When a Ca_Al-V_Al pair in alpha-Al₂O₃ is calculated with PBE0 (remark: Ca_Al–v_Al(+2) can rearrange into a lower defect; the host may rearrange around Ca_Al–v_Al(+2); Ca_Al–v_Al can rearrange into a lower defect; v_Al(+2) can rearrange into a lower defect; the host may rearrange around v_Al(+2); v_Al can rearrange into a lower defect), the pair binding energy (Ca_Al (q = 0) + V_Al (q = +2) → (Ca_Al-V_Al) (q = +2), positive = bound) is 1.42 eV. When Sb on Sn's site in Cu2HgSnS4 (space group I-42m) is calculated with r2SCAN with HSE06 band edges, the (0/+) charge transition level above the VBM is 0.68 eV and the (0/+) charge transition level below the CBM is 0.01 eV. We ran HSE06 on a Se_As-Sn_Ga pair in zinc-blende GaAs and found that its pair binding energy (Se_As (q = +1) + Sn_Ga (q = +1) → (Se_As-Sn_Ga) (q = +2), positive = bound) is -0.48 eV and its pair binding energy (Se_As (q = +1) + Sn_Ga (q = +1) + 2 e⁻ → (Se_As-Sn_Ga) (q = 0), positive = bound) is 0.15 eV. When a dilute P dopant in Ca₃Rh₈B₆ (space group Fmmm) is calculated with r2SCAN (remark: it replaces B), the solution energy E_sol at solute saturation is 0.47 eV and the ΔV is 7.4 Å³ per solute atom. When the (0001) surface plane of CaAgBi (space group P6₃mc) (terminated by Ca over Bi) is calculated with r2SCAN+rVV10, the work function φ is 2.8 eV. We ran PBE0 on a Ta_Hf-Y_Hf pair in HfZrO₄ (space group Pc) (modeled as an ordered alloy) and found that its (0/+) charge transition level above the VBM is 0.79 eV and its (-/0) charge transition level above the VBM is 5.22 eV. When the point defect O_Cl in Cd₂AsCl₂ (space group P2₁/c) (Wyckoff site 4e at 0.42, 0.2, 0.92, growth conditions giving the lowest defect formation energy) is calculated with r2SCAN+rVV10 with HSE06 band edges, the formation energy (charge 0, Fermi level at VBM) is 1.28 eV and the formation energy (charge -1, Fermi level at VBM) is 1.31 eV. When N on O's site in zircon-type LuVO4 (space group I41/amd) is calculated with r2SCAN with HSE06 band edges, the number of unpaired spins in charge state +1 is 2, the number of unpaired spins in charge state 0 is 1 and the number of unpaired spins in charge state -1 is 0.00. We ran PBE0 on a V_Hf-Hᵢ pair in m-HfO₂ (remark: v_Hf(-4) may not be converged) and found that its pair binding energy (V_Hf (q = -4) + Hᵢ (q = +1) → (V_Hf-Hᵢ) (q = -3), positive = bound) is 2.64 eV. We ran r2SCAN on the (001) surface plane of Fe₃Al₂Si₄ (space group Cmcm) (terminated by Si over Si) and found that its work function φ is 4.6 eV. We ran r2SCAN+rVV10 on Sr₄Pt (space group Cmce) and found that its N(E_F) with SOC is 0.65 per eV per atom. When the point defect Fe_Cd in Cd₅SeS₄ (space group R3m) (at (0, 0, 0), Wyckoff 3a) is calculated with r2SCAN+rVV10 with HSE06 band edges, the full width at half maximum of the emission band at 300 K for hole capture at charge 0 is 0.28 eV. When the point defect Oᵢ in Hf₇TiO₁₆ (space group P1) (at the chemical potential limit most favorable to the defect) is calculated with r2SCAN with HSE06 band edges (remark: further charges may be stable), the formation energy for E_F in the middle of the band gap is 1.99 eV. When the (001) surface plane of KCeSiS₄ (space group P2₁/m) (terminated by K over S, from the bulk band edges) is calculated with r2SCAN+rVV10, the ionization potential is 3.0 eV. When a random mixed crystal of Ca₃Ge₀.₇₆₂Sn₀.₂₃₈O (space group Pm3̄m) is calculated with HSE06, the theoretical bandgap is 0.5 eV. When the point defect N_Te in Cd₂ZnTe₂Se (space group Cmc2₁) is calculated with HSE06, the (-/0) charge transition level above the VBM is 0.06 eV and the (-/0) charge transition level below the CBM is 1.69 eV.